{"compound": "Hg2ZnS3 (mercury zinc sulfide)", "space_group": "P3m1", "system": "neutral Hg interstitial, 24 atoms per supercell, pure elements as reference", "method": "PET-OMat-S (machine-learned potential)", "energy of formation [eV]": 2.11}
{"compound": "TiMoS2Se2", "space_group": "P3m1", "system": "neutral Se-on-Mo antisite, 24-atom cell, from the pure elements", "method": "RPBE", "remark": "doubtful: it includes the strain energy of another functional's geometry", "energy of formation [eV]": 5.08}
{"compound": "C15 SrPd2", "system": "neutral N in an interstitial position, Pd-rich limit, 24-atom supercell", "method": "GGA-PBE", "energy of formation [eV]": 1.52}
{"compound": "3C-SiC", "space_group": "F-43m", "system": "neutral vacant C site, C-rich limit, 54-atom supercell", "method": "LDA", "energy of formation [eV]": 4.32}
{"compound": "ordered Sn0.375Si0.125Ge0.5", "space_group": "P3m1", "system": "neutral vacant Ge site (site 3 of 4), 32 atoms per supercell, pure elements as reference", "method": "GGA-PBE", "energy of formation [eV]": 1.39}
{"compound": "Mg5In intermetallic", "space_group": "P-62m", "system": "neutral vacant Mg site (next to 2 In and 10 Mg), Mg-rich limit, 36-atom supercell", "method": "GGA-PBE", "energy of formation [eV]": 0.60}
{"compound": "Al2 B1 In1 Sb4", "space_group": "Pmm2", "system": "neutral antisite Sb on the Al sublattice, 32 atoms per supercell, pure elements as reference", "method": "revPBE+D3(BJ)", "remark": "doubtful: it includes the strain energy of another functional's geometry", "energy of formation [eV]": 1.74}
{"compound": "MnAl2O4 spinel", "space_group": "Fd-3m", "system": "neutral Mn vacancy, 28-atom cell, from the pure elements", "method": "RPBE", "remark": "doubtful: it includes the strain energy of another functional's geometry", "energy of formation [eV]": 3.91}
{"compound": "ordered Ga0.5Al0.5N", "space_group": "P3m1", "system": "neutral Ga interstitial, 36 atoms per supercell, pure elements as reference", "method": "MACE-MPA-0 (machine-learned potential)", "energy of formation [eV]": 7.02}
{"compound": "GeSi2N4", "space_group": "P21/m", "system": "neutral N vacancy (site 3 of 4), 28-atom cell, from the pure elements", "method": "GGA-PBEsol", "energy of formation [eV]": 4.63}
{"compound": "SnSi3Ge4", "space_group": "Amm2", "system": "neutral Sn vacancy, 32-atom cell, from the pure elements", "method": "GGA-PBEsol", "remark": "doubtful", "energy of formation [eV]": 1.83}
{"compound": "Hg3 Se5 Te1 Zn3", "space_group": "P3m1", "system": "neutral vacant Hg site (next to 1 Se and 3 Te), 36 atoms per supercell, pure elements as reference", "method": "GGA-PBEsol", "energy of formation [eV]": 0.31}